DFT results

* Al₃O₃N in non-crystalline form, reaction Al-O + H2 → Al-H + H-O of one molecule with one Al-O bond, at one 1.79 Å bond picked as typical, with the attacked Al bonded to 2 O and 2 N, and the leaving O to 3 Al at angles of 119° and 139° to the bond, in the product: r²SCAN+rVV10 (remark: a learned potential made the glass; other bonds change too; the attacked bond doesn't fully break) Bader charge on the attacked Al atom 2.43 e, Bader charge on the leaving O atom -1.55 e, net Bader charge on the reacting molecule's attacking H -0.80 e, AIM charge on the hydrogen atom being transferred 0.64 e